Calculated properties

We ran r²SCAN+rVV10 shifted to the HSE06 gap on Ac2NSBr (C2/m) and found that its refractive index at 589 nm (nearly perpendicular to the ab plane) is 2.28, its refractive index at 589 nm (along b) is 2.39 and its refractive index at 589 nm (at 9° from a) is 2.42. When Cu₂As₂O₇ (#12) is calculated with r²SCAN shifted to the HSE06 gap, the refractive index at 589 nm (at 25° from c) is 1.92, the refractive index at 589 nm (along b) is 1.92 and the refractive index at 589 nm (at 19° from a) is 2.04.